Computed values

Within PBEsol, In2GeO2 [I4/mmm] is found to have an E_f of -0.70 eV/atom.

LaYO3 [Imma, no. 74] (+2% equibiaxial strain in (100)) was studied in HSE06, where its calculated band gap E_g equals 4.96 eV.

Within HISS, C14H18Cu2Cl4N2 [C2/m, no. 12] (in the C14H18Au2Cl4N2 lattice) is found to have a calculated direct gap E_g,dir of 1.971 eV.

Within HSE06, MoSnSSe3 [Cm] (remark: doubtful: it includes the strain energy of another functional's geometry) is found to have an E_f of -0.33 eV/atom.

GeS2 [P6_3/mmc, no. 194] was studied in r2SCAN+D3(BJ) (remark: doubtful), where its c equals 11.28 Å.

Within PBEsol, SrSbAsO6 [P-31c, no. 163] is found to have a static relative permittivity of 9.8.

Within PBEsol, wurtzite InP [P63mc] is found to have a lowest optical phonon frequency at Γ (imaginary shown as negative) of 52.01 1/cm.

Within HSE06, Nb2InO6 [C2/m] (remark: doubtful: it includes the strain energy of another functional's geometry) is found to have an E_f of -2.39 eV/atom.

Ag4Zn2SnSiO8 [P1] was studied in PBEsol, where its volume equals 13.6 Å^3/atom.

Within PET-OMat-S+D3(BJ) (machine-learned potential), ordered AlP0.5As0.5 [R-3m, no. 166] is found to have an E_f of -0.21 eV/atom.

Within HSE06, Ru5Al6 [Immm, no. 71] is found to have an E_f of -0.75 eV/atom.

ordered AgAl0.5Ga0.5Se2 [I-4, no. 82] (-0.8% equibiaxial strain in (001)) was studied in SCAN, where its calculated direct gap E_g,dir equals 1.177 eV.

Ga5Al3NSb7 [Pmm2, no. 25] was studied in LDA, where its DOS near E_F (about ±0.4 eV) equals 0.158 states/eV per atom.

Within r2SCAN, HfPdCu [I4mm, no. 107] (-1.5% equibiaxial strain in (110)) is found to have a DOS near E_F (about ±0.2 eV) of 0.353 states/eV per atom, an average band velocity magnitude at E_F of 5.407 10⁵ m/s, a strain energy of 8.554 meV per atom and an average in-plane stress (σ_xx + σ_yy)/2 (tensile > 0) of -5.921 GPa.

InAl4N2As3 [I-4m2, no. 119] was studied in PBEsol, where its Debye temperature (elastic) equals 353.5 K.

Within LDA, LuB12 [Fm-3m, no. 225] is found to have a volume of 7.6 Å^3/atom.

La3Y2GaO9 [P3m1] was studied in BEEF-vdW, where its effective mass of electrons equals 0.92 m₀.

Within r2SCAN, a two-dimensional structure of HfTaS2Se2 is found to have a DOS near E_F (about ±0.2 eV) of 0.336 states/eV per atom.

Within PBEsol, In2Te3 [Fddd, no. 70] is found to have an E_f of -0.21 eV/atom. Measurements on In2Te3 (F-43m) find a formation enthalpy of -47 kcal/mol, or -0.408 eV/atom (298 K).

Within LDA, WSe2 [P-6m2, no. 187] (under an applied pressure of 8 GPa) is found to have an effective mass of electrons of 0.41 m₀.

Within optB86b-vdW, Cu3MnO4 [Cmmm] is found to have a DOS near E_F (about ±0.4 eV) of 0.651 states/eV per atom, a spin polarisation of the electronic states near the Fermi level of -25.47 % and a maximum local spin moment of 2.558 Bohr magnetons.

Y3CoZn2 [P4/mmm] (at 1 GPa) was studied in WC, where its net magnetic moment μ equals 0.07 μB per atom.

Within PBEsol+DMFT, ScCr2Si2 [I4/mmm, no. 139] (in the SmCr2Si2 lattice) is found to have a largest paramagnetic-state d-shell local moment at long times of 1.281 Bohr magnetons, a largest unscreened (instantaneous) d-shell local moment of 2.363 Bohr magnetons and a QP mass enhancement of 2.365.

Within optB86b-vdW, CsHg4Bi3 [P4/mmm, no. 123] (remark: doubtful) is found to have a DOS near E_F (about ±0.2 eV) of 0.481 states/eV per atom.

NaAgC2 [P4_2/mmc, no. 131] was studied in r2SCAN, where its calculated band gap E_g equals 1.99 eV.

Hf4VS8Te2 [P3m1, no. 156] was studied in rVV10 (remark: without LO-TO splitting), where its highest optical phonon frequency at Γ equals 320 1/cm.

Sb4Te3 [R-3m, no. 166] (under uniaxial strain of -4.5% in the [11-20] direction) was studied in MACE-MPA-0 (machine-learned potential), where its strain energy equals 7.993 meV per atom and its stress along the uniaxial loading direction (positive for tension) equals -1.712 GPa.

Within r2SCAN+D3(BJ), ordered In0.875Ga0.125Se0.625S0.375 [P3m1, no. 156] is found to have a direction-averaged hole mass m_h (harmonic mean) of 0.297 m₀.

ordered Mg0.25Hg0.75S [R3m, no. 160] (+3% equibiaxial strain in (11-20)) was studied in LDA, where its volume equals 24.7 Å^3/atom.

Fe2NiPd [P4/mmm, no. 123] was studied in PBEsol, where its ρ_calc equals 9.566 g/cc, its nearest-neighbor distance averaged over all atoms equals 2.556 Å, its lattice parameter a equals 3.615 Å, its c equals 3.677 Å and its Pd-site bond length averaged over the 12 nearest neighbours equals 2.571 Å.

Within r2SCAN+D4, SeO2 [Pmc21] (+1.5% biaxial strain in the (100) plane, other dimensions held) is found to have a threshold energy for strong absorption (10 per micrometer) of 4.602 eV, an optical reflectance for 589 nm light of 11.90 %, a n(589 nm) of 2.053, an extinction coefficient at 589 nm of 0.000, a n(193 nm) of 2.130 and an extinction coefficient at 193 nm of 1.246. Experiment gives unstrained SeO2 (P42/mbc) a refractive index of 1.76 (at 589 nm).

MnFe6Co [P4/mmm] (+1.5% uniaxial strain along [001]) was studied in MEAM (force field), where its volume equals 11.8 Å^3/atom.